Calculated properties

GaAlPAs in R3m
functional: r2SCAN meta-GGA
formation energy from the elements: -0.6 eV/atom

Al2In2NAs3 in #115
functional: r2SCAN meta-GGA
formation energy from the elements: -0.3 eV/atom

ZrSc7Sn4 in I-42m
functional: PET-OMat-S (machine-learned potential)
formation energy from the elements: -0.6 eV/atom

CsCl-type CoSi in Pm-3m
functional: r2SCAN meta-GGA
formation energy from the elements: -0.3 eV/atom
measured: CoSi (P213): formation enthalpy -100 kJ/mol, or -0.52 eV/atom (298 K)

CoGeSi in #11
functional: r²SCAN-L
remark: doubtful: it includes the strain energy of another functional's geometry
formation energy from the elements: -0.1 eV/atom

V5TiSb2 in #115
functional: r²SCAN+SOC
formation energy from the elements: -0.3 eV/atom

NbMoN in P4/nmm
functional: r²SCAN+SOC
formation energy from the elements: -0.9 eV/atom

FeB2O4 in C2/c
functional: HSE06 hybrid DFT
remark: not the ground state
formation energy from the elements: -2.2 eV/atom

Cu2RuSc3 in #123
functional: vdW-DF2
formation energy from the elements: -0.5 eV/atom

B2Si3GeP2 in #5
functional: r2SCAN meta-GGA
formation energy from the elements: -0.2 eV/atom

InSc3Hf5 in #42
functional: HSE06 hybrid DFT
formation energy from the elements: 0.0 eV/atom

In4CuRh3 in #123
functional: GGA-PBEsol
formation energy from the elements: -0.3 eV/atom

NbPt in Amm2
functional: GGA-PBEsol
formation energy from the elements: -0.5 eV/atom

Al2Se2Te in #109
functional: DFT-LDA
remark: doubtful: it includes the strain energy of another functional's geometry
formation energy from the elements: -0.7 eV/atom

Cd4SSe2Te in I-42m
functional: LAK
remark: doubtful: it includes the strain energy of another functional's geometry
formation energy from the elements: -0.8 eV/atom

Cu2MoBr6 in R-3
functional: r²SCAN+D3(BJ)
formation energy from the elements: -0.7 eV/atom

Ga2CuLiSe4 in #121
functional: HSE06 hybrid DFT
formation energy from the elements: -0.8 eV/atom

KBi2NbO6 in C2/m
functional: WC
remark: doubtful: it includes the strain energy of another functional's geometry
formation energy from the elements: -1.8 eV/atom

CoY6O12 in #148
functional: r2SCAN meta-GGA
formation energy from the elements: -3.2 eV/atom

InCuZr in #216
functional: RPA@r²SCAN
formation energy from the elements: -0.3 eV/atom

Ga3RuCa2 in #166
functional: GGA-PBEsol
formation energy from the elements: -0.4 eV/atom

MoNa2O2S2 in #15
functional: r2SCAN meta-GGA
formation energy from the elements: -1.6 eV/atom

GaAlP2 in P21/m
functional: r2SCAN meta-GGA
formation energy from the elements: -0.4 eV/atom

CuPd2Mg in #225
functional: HSE06 hybrid DFT
formation energy from the elements: -0.6 eV/atom